With DFT (r2SCAN), we obtain for rankinite (tricalcium disilicate) a mean Bader atomic volume of calcium of 12.3 Å³, a mean Bader atomic volume of silicon of 2.8 Å³ and a mean Bader atomic volume of oxygen of 16.7 Å³. With DFT (r2SCAN), we obtain for HfTaMn2Ir2Al2 (P-4m2) a mean Bader atomic volume of hafnium of 12.9 Å³, a mean Bader atomic volume of tantalum of 13.9 Å³, a mean Bader atomic volume of manganese of 13.3 Å³, a mean Bader atomic volume of iridium of 26.9 Å³ and a mean Bader atomic volume of aluminum of 7.6 Å³. With r²SCAN+U+rVV10, we obtain for K3Fe2Cl9 (P-3m1) a mean Bader atomic volume of potassium of 21.2 Å³, a mean Bader atomic volume of iron of 9.2 Å³ and a mean Bader atomic volume of chlorine of 28.9 Å³. With DFT (r2SCAN), we obtain for Pt3AuZn6 (P21/m) a mean Bader atomic volume of platinum of 19.2 Å³, a mean Bader atomic volume of gold of 19.2 Å³ and a mean Bader atomic volume of zinc of 11.3 Å³. With r²SCAN+rVV10, we obtain for Nd2USe5 (Pnma) a mean Bader atomic volume of neodymium of 19.6 Å³, a mean Bader atomic volume of uranium of 20.0 Å³ and a mean Bader atomic volume of selenium of 29.1 Å³. With DFT (r2SCAN), we obtain for Hf3Au4Al2 (C2/m) a mean Bader atomic volume of hafnium of 14.5 Å³, a mean Bader atomic volume of gold of 25.2 Å³ and a mean Bader atomic volume of aluminum of 8.6 Å³. Calculations on SrNiRhSn2 (P4/nmm) with DFT (r2SCAN) yield a mean Bader atomic volume of strontium of 18.6 Å³, a mean Bader atomic volume of nickel of 18.4 Å³, a mean Bader atomic volume of rhodium of 22.1 Å³ and a mean Bader atomic volume of tin of 23.6 Å³. With DFT (r2SCAN), we obtain for Ag5Au3 (I-4m2) a mean Bader atomic volume of silver of 16.2 Å³ and a mean Bader atomic volume of gold of 19.3 Å³. With DFT (r2SCAN), we obtain for Y4ScMg5 (P4/mmm) a mean Bader atomic volume of yttrium of 23.7 Å³, a mean Bader atomic volume of scandium of 19.4 Å³ and a mean Bader atomic volume of magnesium of 30.9 Å³. With DFT (r2SCAN), we obtain for HfZrZnAl (I-4m2) a mean Bader atomic volume of hafnium of 17.8 Å³, a mean Bader atomic volume of zirconium of 16.9 Å³, a mean Bader atomic volume of zinc of 19.2 Å³ and a mean Bader atomic volume of aluminum of 20.0 Å³. With DFT (r2SCAN), we obtain for LaPd4P2 (P42/mnm) a mean Bader atomic volume of lanthanum of 20.0 Å³, a mean Bader atomic volume of palladium of 16.2 Å³ and a mean Bader atomic volume of phosphorus of 16.1 Å³. Calculations on Fr2AgBiI6 (Fm-3m) with r²SCAN+rVV10 yield a mean Bader atomic volume of francium of 47.5 Å³, a mean Bader atomic volume of silver of 19.8 Å³, a mean Bader atomic volume of bismuth of 24.1 Å³ and a mean Bader atomic volume of iodine of 49.5 Å³. Calculations on Cd4Al6PoO12 (I-43m) with DFT (r2SCAN) yield a mean Bader atomic volume of cadmium of 19.3 Å³, a mean Bader atomic volume of aluminum of 3.5 Å³, a mean Bader atomic volume of polonium of 50.3 Å³ and a mean Bader atomic volume of oxygen of 18.1 Å³. With DFT (r2SCAN), we obtain for CrCo2Ir (Ama2) a mean Bader atomic volume of chromium of 9.6 Å³, a mean Bader atomic volume of cobalt of 11.2 Å³ and a mean Bader atomic volume of iridium of 17.0 Å³. With DFT (r2SCAN), we obtain for AcScMoO6 (P312) a mean Bader atomic volume of scandium of 8.2 Å³, a mean Bader atomic volume of actinium of 22.7 Å³, a mean Bader atomic volume of molybdenum of 8.4 Å³ and a mean Bader atomic volume of oxygen of 15.1 Å³. Calculations on Ac2AgNiO6 (P21/c) with r²SCAN+U yield a mean Bader atomic volume of silver of 11.9 Å³, a mean Bader atomic volume of nickel of 7.3 Å³, a mean Bader atomic volume of actinium of 20.3 Å³ and a mean Bader atomic volume of oxygen of 11.8 Å³.